r2SCAN+U predicts that monoclinic AlInNi2O5 in C2/m (remark: the magnetic order is undecided) has a largest atomic moment of 1.71 μB and a lead of parallel spins over the best other order of -51 meV per magnetic atom.
r²SCAN gives LiTi2VS4 in P-3m1 a largest atomic moment of 2.13 μB, a magnetisation of 0.00 T and a size of the spin polarisation at Fermi level of 0.00 %.